Computed values

| crystal | space group | system | lab value | method | remark | static relative permittivity |
|---|---|---|---|---|---|---|
| WMoSe4 | Pmma | +1% biaxial strain in the (100) plane | - | PBE+D3(BJ) | - | 14.1 |
| HfZrTi2O8 | Cm | -3% uniaxial strain along [010], other dimensions held | - | PBEsol | - | 17.8 |
| wurtzite GaN | P63mc | -2% biaxial strain in the (0001) plane | unstrained GaN (2H, P63mc): static permittivity = 8.9 | r²SCAN | - | 9.5 |
| cesium silver indium chloride double perovskite | Fm-3m | - | - | PBEsol | doubtful | 9.9 |
| InGaAl2N4 | P-42m | +1% biaxial strain in the (001) plane, other dimensions held | - | PBEsol | - | 10.4 |
| B3Sb2As | Imm2 | +1.5% biaxial strain in the (001) plane, other dimensions held | - | PBEsol | doubtful | 11.7 |
| NaAgCl2 | P4/mmm | - | - | PBEsol | - | 9.5 |
| Ga3AlO6 | R3 | -0.75% uniaxial strain along [0001] | - | PBEsol | - | 13.7 |
| alpha-CsCl | Pm-3m | +1% biaxial strain in the (001) plane | unstrained CsCl (Pm-3m): static permittivity = 7.2 (table mostly at 300 K) | LDA | - | 7.5 |
| ferroelectric LN | R3c | -1% uniaxial strain along [1-100] | unstrained LiNbO3 (R3c): static permittivity = 28 (single crystal, along polar axis) | PBEsol | - | 37.9 |
| rock-salt silver(I) chloride | Fm-3m | +1.5% shear strain between [001] and [110] | unstrained AgCl (Fm-3m): static permittivity = 12.3 (at 2 MHz) | PBEsol | - | 12.2 |
| coesite (silicon dioxide) | - | - | SiO2 (amorphous, vitreous silica): static permittivity = 4 | PBEsol | - | 5.3 |